According to HSE06, Sr2CrNbO6 in #12 (remark: not the ground state; without LO-TO splitting) has a top optical phonon of 857 cm-1.
According to MACE-MPA-0 (machine-learned potential), Zr6ScGa2P3 in #12 (remark: without LO-TO splitting) has a top optical phonon of 388 cm-1.
According to r2SCAN, Ga5AlN6 in #156 (remark: without LO-TO splitting) has a top optical phonon of 801 cm-1.
At the PBEsol level, TiMoC2 in #160 (remark: without LO-TO splitting) shows a top optical phonon of 738 cm-1.